When Pb4CGe3 (P3m1, no. 156) is calculated with r2SCAN+rVV10, the DOS near EF (about ±0.2 eV) is 0.272 states/eV per atom.

We ran PBEsol+SOC on intermetallic Pt7Cu (Fm-3m, no. 225) (remark: doubtful) and found that its DOS near EF (about ±0.2 eV) is 1.206 states/eV per atom.

When Zr3CN (R-3, no. 148) is calculated with r2SCAN+SOC, the DOS near EF (about ±0.2 eV) is 0.702 states/eV per atom.

When calcium lutetium gallium silicide (CaLuGaSi) (Amm2, no. 38) (on the lattice of CaLaGaSi) is calculated with optB86b-vdW, the DOS near EF (about ±0.2 eV) is 0.696 states/eV per atom.

We ran DFT-LDA on titanium tantalum germanide (TiTaGe) (P4/nmm, no. 129) and found that its DOS near EF (about ±0.2 eV) is 0.574 states/eV per atom.

We ran DFT-LDA on intermetallic Sc2IrGa (Fm-3m, no. 225) and found that its DOS near EF (about ±0.2 eV) is 0.453 states/eV per atom and its average Fermi velocity is 4.843 10⁵ m/s.

When intermetallic Nb2Ni (I4/mcm, no. 140) (+2.4% biaxial strain in the (100) plane, other dimensions held) is calculated with HSE, the DOS near EF (about ±0.2 eV) is 0.865 states/eV per atom, the E_strained − E_unstrained is 23.99 meV per atom and the direction-averaged in-plane stress σip (positive for tension) is 9.844 GPa.

We ran r2SCAN+D4 on lanthanum zinc silicide (LaZnSi) (P6_3/mmc, no. 194) and found that its DOS near EF (about ±0.2 eV) is 0.632 states/eV per atom.

When TiIrCu (I4mm) (on the lattice of TiNiCu) is calculated with r2SCAN+rVV10, the DOS near EF (about ±0.2 eV) is 0.229 states/eV per atom and the average Fermi velocity is 3.216 10⁵ m/s.

When intermetallic Mo3IrRuAl3 (P3m1, no. 156) is calculated with r²SCAN, the DOS near EF (about ±0.2 eV) is 0.394 states/eV per atom.

We ran GGA-PBEsol on yttrium boride (YB6) (Pm-3m, no. 221) and found that its DOS near EF (about ±0.2 eV) is 0.121 states/eV per atom.

We ran BEEF-vdW on ordered Hf1.5Ti0.5CN (Pmm2, no. 25) and found that its DOS near EF (about ±0.2 eV) is 0.230 states/eV per atom.